First-principles data

compound; case; theory; remark; result
gaseous AlCl(NEtMe)⁻; singlet, anion of: chloro(ethylmethylamido)aluminium; ωB97X-D3(BJ); -; "stockholder (Hirshfeld) charge on Al -0.14 e; stockholder (Hirshfeld) charge on Cl -0.41 e; sum of Hirshfeld atomic charges over the ethylmethylamido ligand -0.45 e"
zinc blende AlN with Sc on 25% of the cation sites; stress-free, one quasi-random Al36Sc12N48 cell; HSE06 on r2SCAN+rVV10 geometries; not checked against measurements; "valence-band-edge shift from the wurtzite phase, referenced to the anions -0.18 eV; conduction band edge position relative to the wurtzite conduction band edge, aligned at the anions -0.84 eV"
BH3* dissociation to BH2* + H* on Cl/Mo(110) with 8.9 Cl atoms/nm²; 1.12 nm² surface supercell; r2SCAN+rVV10//rev-vdW-DF2; "the same calculation in rev-vdW-DF2 missed its lab check on clean surfaces' barriers; any barrier to entering the layer is left out"; transition-state energy referenced to the vapor-phase reactant -1.10 eV
amorphous SiO2 surface with an OH density of 4.1 nm⁻²; "reaction Mo(CO)6 → Mo(CO)5* + CO at a full inhibitor layer of methanesulfonic acid (bound by MeSO3H + OH* → CH3SO3* + H2O; 3.4 per nm²), less one molecule per cell,, supercell area 1.45 nm², p_gas = 10 Pa"; transition-state theory on HSE06-D3(BJ)//r2SCAN+rVV10; "not checked against measurements; one patch of a glass that a learned potential made; the slab has a lower form; with estimated vibrations"; "Arrhenius activation energy of the reaction from the adsorbed state at 250 °C 1.44 eV; log k (base 10, k in s⁻¹) for the surface reaction from the adsorbed state at 250 °C -0.8; log10(k_rev/s⁻¹) at 250 °C 12.0; activation energy from the local Arrhenius slope for gaseous product desorption at 250 °C 0.18 eV; log10 of the first-order rate constant for desorption of the gaseous product in s⁻¹ at 250 °C 11.8; log10 of the reactive sticking coefficient at 250 °C -9.4"